Calculated properties

Compound & Symmetry & Method & Bulk modulus K [GPa] \\
\hline
CaBaSi & F$\bar{4}$3m, no. 216 & r2SCAN+rVV10 & 30 \\
Zn$_{2}$Au & Pnma, no. 62 & r2SCAN meta-GGA & 104 \\
CaZrB$_{2}$O$_{6}$ & R$\bar{3}$, no. 148 & r2SCAN meta-GGA & 123 \\
Pt$_{2}$NiMgO$_{6}$ & R3, no. 146 & r2SCAN+U & 189 \\